r2SCAN run on GaN (gallium mononitride), Sn–N complex (Sn_Ga–N_i), charge 0, C1 but nearly Cs symmetry, local vibrational mode: the 3rd highest of 4, in a phonon gap (remark: its lab check passed, but had no case like this) finished: isotopic shift in harmonic frequency on replacing the defect's ¹⁴N with ¹⁵N = -6.2 cm^-1, change in harmonic vibrational wavenumber when one ¹⁴N lying 1.57 Å from the defect's nitrogen is replaced by ¹⁵N = -6.1 cm^-1
r2SCAN run on 3C-carborundum, C self-interstitial, 3C polytype, charge +2, D2d symmetry, local vibrational mode: the 2nd highest of 2, an asymmetric Si-C-Si stretch, degenerate, in a phonon gap (remark: its lab check passed, but had no case like this) finished: harmonic isotope shift ν(¹³C) − ν(¹²C) for substitution of the defect C atom = -10.5 cm^-1